DFT results

At the r2SCAN+D3(BJ) level, trigonal NbWSe₄ in No. 164 ((0001) biaxial strain, ε = -1.6%) shows a theoretical bandgap energy of 0.00 eV.
According to SevenNet-l3i5 (machine-learned potential), rhombohedral PbAl₂TiO₆ in No. 155 has a volume of 10.5 Å³/atom.
According to PBEsol, tetragonal BaAl₄ in No. 139 (+0.75% strain applied along the [001] axis) has a theoretical bandgap energy of 0.00 eV.
According to MACE-MPA-0 (machine-learned potential), HfV3O8 in P-4m2 (remark: without LO-TO splitting) has a highest-frequency Γ mode without LO–TO splitting of 641 cm⁻¹.
At the PBE level, La2MoN2O2 in P-6m2 (at 5 GPa) shows a (V − V_0)/V_0 of -3.165 %.
According to MACE-MPA-0 (machine-learned potential), Fe5Co2Pd3 in P4/mmm has a VRH shear modulus G of 62.58 GPa, a Young's modulus (Voigt–Reuss–Hill average) of 166.4 GPa, a stiffness matrix element C11 of 245.7 GPa, a stiffness matrix element C12 of 80.59 GPa, a stiffness matrix element C13 of 153.8 GPa and a stiffness matrix element C33 of 206.1 GPa.
At the rSCAN level, Ti2PdZn in P4/mmm (+2% biaxial strain in the (001) plane) (remark: doubtful) shows an energy relative to the unstrained structure of 3.134 meV atom⁻¹.
According to PBEsol, tetragonal Ga₂CuIn in No. 123 (remark: without LO-TO splitting) has a highest-frequency Γ mode without LO–TO splitting of 165 cm⁻¹.
According to rev-vdW-DF2, rhombohedral PbSnS₂ in No. 160 has an electron effective mass of 0.39 m_0.
At the r2SCAN level, CdHgZnS3 in P3m1 shows a volume of 23.6 Å³/atom.
At the HSE06@PBE level, monoclinic ordered W₀.₅Mo₀.₅Te₂ in No. 12 (-0.75% strain applied along the [010] axis) shows a theoretical bandgap energy of 1.14 eV.
According to PET-OMat-S (machine-learned potential), orthorhombic Pt₄AuCuSn₂ in No. 38 has a VRH shear modulus G of 30.64 GPa, a Young's modulus (Voigt–Reuss–Hill average) of 86.25 GPa, a Poisson's ratio (Voigt–Reuss–Hill average) of 0.407, a longitudinal acoustic velocity (polycrystalline average) of 3.527 km/s, a v_t (polycrystal) of 1.394 km/s and a Debye temperature from elastic constants of 183.5 K.
At the LDA level, hexagonal HfSeTe in No. 187 shows a volume of 25.6 Å³/atom.
According to LDA, orthorhombic ordered Sn₀.₅Si₀.₅O₂ in No. 65 has a softest optical mode frequency at q = 0 (negative if unstable) of 134.5 cm⁻¹, an orientationally averaged electronic relative permittivity ε_r,∞ of 3.977 and an orientationally averaged refractive index in the long-wavelength limit of 1.994.
At the PET-OMat-S (machine-learned potential) level, tetragonal InGa₂N₃ in No. 119 (+2% strain applied along the [001] axis) shows a softest optical mode frequency at q = 0 (negative if unstable) of 120.4 cm⁻¹.
According to PET-OMat-S (machine-learned potential), monoclinic Hf₂Nb₂CN₃ in No. 6 has a heat of formation of -1.29 eV atom⁻¹.